First-principles data

Formula	Space group	Theory	Voigt–Reuss–Hill shear modulus [GPa]	Young's modulus E in the Hill approximation [GPa]	Single-crystal elastic constant C11 [GPa]	Single-crystal elastic constant C12 [GPa]	Single-crystal elastic constant C13 [GPa]	Single-crystal elastic constant C33 [GPa]
La3ZnGa2	P4/mmm, no. 123	PET-MAD-S 1.6 (machine-learned potential)	12.27	33.90	52.84	43.42	44.17	59.55